Crystal; Symmetry; Case; Functional; Result
AgCuSc2Se4; I-42m, No. 121; +1.5% uniaxial strain along [001], other dimensions held; r²SCAN; "elastic strain energy 1.104 meV per atom; stress along the uniaxial loading direction (positive for tension) 0.909 GPa"
baddeleyite-type NbNO; -; +0.5% biaxial strain in the (010) plane; PET-OMat-S+D3(BJ) (machine-learned potential); "elastic strain energy 0.639 meV per atom; average in-plane stress (σxx + σyy)/2 (tensile > 0) 1.880 GPa"
bismuthinite (Bi2S3); Pnma, No. 62; -0.8% uniaxial strain along [001]; r2SCAN+D3(BJ); "elastic strain energy 0.280 meV per atom; stress along the uniaxial loading direction (positive for tension) -0.459 GPa"
Hf2ZrS6; Cm, No. 8; -1% uniaxial strain along [100]; GGA-PBEsol; "elastic strain energy 0.630 meV per atom; stress along the uniaxial loading direction (positive for tension) -0.915 GPa"